Computed values

crystal  system  theory  remark  result
hydroxylated monoclinic HfO2(-111), with 2.3 terminal OH and 2.3 bridging OH per nm²  surface O atom (bonded to H and Hf, and to Ta of the adsorbate; 0.1 Å above the adsorbate-free surface's top heavy atom) beside the adsorbed product of the step O-H* + Ta(NMe2)5 → O-Ta(NMe2)4* + HNMe2, coverage 0.76 per nm²  r2SCAN ΔSCF on r2SCAN+rVV10 geometries  its lab check passed, but had no case like this; the product may have lower forms  O 1s BE (vs. E_vac of the adsorbate-free surface, one-point calibration to experiment) 536.58 eV; O 1s relative binding energy (substrate line set to zero) 1.38 eV; initial-state component of the O 1s binding energy shift with respect to the substrate line 0.57 eV; relaxation contribution to the O 1s chemical shift with respect to the substrate peak 0.81 eV
(101) face of alpha-cristobalite SiO2 carrying 4.9 hydroxyls per square nanometre as single silanols  surface O atom (bonded to Si, and to Zr of the adsorbate; 0.4 Å below the adsorbate-free surface's top heavy atom) beside the adsorbed product of the step O-Zr(NEtMe)3* + O3 → O-Zr(NEtMe)2(NMeCHMe-OOOH)* (earlier: Zr(NEtMe)4 binds at O-H and loses NEtMe as HNEtMe), coverage 0.61 per nm²  HSE06 ΔSCF on r2SCAN+rVV10 geometries  its lab check passed, but had no case like this; the product may have lower forms  O 1s BE (vs. E_vac of the adsorbate-free surface, one-point calibration to experiment) 536.10 eV; O 1s relative binding energy (substrate line set to zero) -1.85 eV